Formula  Symmetry  System  Method  Remark  Result
K2TaNbO6  Imm2  -  HSEsol  doubtful  directionally averaged hole effective mass (harmonic mean) 1.398 m₀
Ba₃Ag₄Sn₂  C2/m  -  DFT-PBEsol  -  volume 30.6 Å³/atom
ordered Hf₀.₇₅Zr₀.₂₅InN₂  I4mm  -  DFT-HSE06  -  calculated electronic band gap 0.00 eV
KClF₂ (11-20) surface  R-3m  film thickness 6.5 Å  DFT-r2SCAN  -  electron affinity χ 2.93 eV
CdSiPAs (010) surface  Cc  film thickness 4.1 Å  PBEsol+D3  doubtful: it includes the strain energy of another functional's geometry  surface energy σ 0.77 J m-2
SnBiSbTe₄  -  neutral Sn antisite on the Sb site in a sheet, 28 atoms/cell  r2SCAN+D3(BJ)-ATM  -  total spin magnetic moment of the cell 1 Bohr magnetons; highest spin moment of any atom 0.114 Bohr magnetons
KAuS3  C2/c  Cs substituting for K, 1 in 6  DFT-r2SCAN  -  substitutional energy -0.16 eV
BaMgAl₃  I-4m2  -  DFT-r2SCAN  -  lattice parameter a 4.621 Å; c-axis lattice parameter 11.81 Å
Au₂Cu₃Al₂  C2/m  -  SCAN+rVV10  doubtful: it includes the strain energy of another functional's geometry  ΔEf -0.35 eV atom⁻¹
Ni₃PdGe₄  Cc  -  DFT-PBEsol  -  volume 13.8 Å³/atom
SrHOBr  P6₃mc  -  DFT-r2SCAN  -  volume 20.2 Å³/atom
Sc3C  R-3m  -  optB88-vdW  doubtful: it includes the strain energy of another functional's geometry  ΔEf -0.38 eV atom⁻¹
Ni2Zn3Ge  Fd-3m  Pt substituting for Ni, 1 in 8  DFT (LDA)  -  density of states N(E) averaged over approximately EF ± 0.4 eV 0.330 states/eV per atom
NiIn₃ (100) surface  P4₂/mnm  film thickness 16.9 Å  DFT-r2SCAN  -  calculated electronic band gap 0.00 eV
Y₆FeTe₂  P-62m  Cl dopant on a Te site, sublattice concentration 1/6  DFT-PBEsol  -  density of states N(E) averaged over approximately EF ± 0.4 eV 1.050 states/eV per atom; spin polarization ratio near the Fermi energy -0.87 %; total spin magnetic moment of the cell 1.253 Bohr magnetons; highest spin moment of any atom 0.944 Bohr magnetons
USeTe (110) surface  Pnma  film thickness 7.3 Å  DFT (LDA)  doubtful: it includes the strain energy of another functional's geometry  surface energy σ 0.94 J m-2
barium metaniobate (BaNb₂O₆)  Pbam  -  MACE-MPA-0+D3(BJ) (machine-learned potential)  -  softest optical mode frequency at q = 0 (negative if unstable) 20.87 cm⁻¹
CoPt₃  -  slab model of the (111) surface, approximately 11 Å thick, with Fe on the outermost Co sites  DFT-PBEsol  -  mean nearest-neighbour (NN) spacing 2.671 Å; vertical distance between the top and bottom atoms 8.860 Å; dNN between a substituted site and the rest of the film 2.683 Å
caesium peroxide (CsO)  Cmce  (110) slab, film thickness 15.9 Å  DFT-HSE06  -  ionization potential 2.61 eV
ordered In₀.₆₂₅Al₀.₃₇₅P₀.₃₇₅As₀.₆₂₅  Pm  neutral vacancy on the P sublattice (next to 1 Al and 3 In), supercell size: 32 atoms, reference: pure elements  DFT-PBEsol  -  energy of formation 2.34 eV
Ba2FeBiO6  I4/mmm  neutral O vacancy, 30-atom cell  HISS  not the ground state  total spin magnetic moment of the cell 12.72 Bohr magnetons; highest spin moment of any atom 3.941 Bohr magnetons
ordered ZrIn₀.₅Al₀.₅ (100) surface  I-4m2  film thickness 4.1 Å  DFT (LDA)  doubtful: it includes the strain energy of another functional's geometry  surface energy σ 1.73 J m-2
CaPtGeSi₂ (100) surface  I4mm  film thickness 6.4 Å  DFT-r2SCAN  -  work function Φ 4.21 eV
Mg₄In₄Sn (001) surface  I4/mmm  film thickness 8.8 Å  DFT-PBEsol  -  work function Φ 3.92 eV
SnTe₃ (110) surface  P4/mmm  film thickness 18.9 Å  DFT-PBEsol  doubtful  work function Φ 4.39 eV
Cd₂HgTe₃  Cm  neutral vacancy on the Cd sublattice (site 2 of 4), supercell size: 36 atoms, reference: pure elements  DFT (LDA)  -  energy of formation 2.10 eV
Hg3ZnSe2Te2  R3m  (11-20) surface, 6.6 Å film  DFT-r2SCAN  -  mean nearest-neighbour (NN) spacing 2.610 Å; film thickness t from the outermost nuclear positions 5.062 Å; minimum nearest-neighbour distance 2.427 Å
tetradymite (Bi₂Te₂S)  -  Sb dopant on a Bi site, sublattice concentration 1/14  r2SCAN+D3(BJ)  -  substitutional energy 0.38 eV
Sc₃IrGa₂Al₃  P-62m  -  DFT-PBEsol  -  density of states N(E) averaged over approximately EF ± 0.2 eV 0.371 states/eV per atom; G_VRH 75.61 GPa; VRH-averaged elastic modulus E 184.6 GPa; C11 191.8 GPa; C12 53.92 GPa; C13 75.20 GPa
CrAs2  Cmc21  (100) surface, 9.1 Å film  DFT-HSE06  -  highest spin moment of any atom 3.707 Bohr magnetons
CaLa₂ThN₄  I4/mmm  Ce dopant on a Th site, sublattice concentration 1/4  MS1  doubtful: it includes the strain energy of another functional's geometry  substitutional energy 0.40 eV
MgScPd4Sn2  R-3m  (11-20) surface, 6.8 Å film  PET-OMat-S (machine-learned potential)  -  surface energy σ 0.92 J m-2